Simulation summary

compound & symmetry & functional & bulk modulus [GPa] \\
\hline
Ti2VC & P63/mmc & PET-OMat-S (machine-learned potential) & 141 \\
NiAu2Zn3 & P4/mmm & PET-OMat-S (machine-learned potential) & 120 \\
TiTa2Nb2C4 & Cm & PET-OMat-S (machine-learned potential) & 240 \\
BaAl4O7 & P63/m & DFT (PBEsol) & 159 \\